{"compound": "Mn_Al substitutional defect in the Σ11(113)[1-10] STGB of AuCu3-type Al3Sc", "system": "one solute per 1.11 nm² of boundary area", "method": "RPBE", "remark": "not checked against measurements", "E_seg at the most stable segregation site, relative to a substitutional site in bulk Al3Sc (negative if bound) [eV]": 0.04}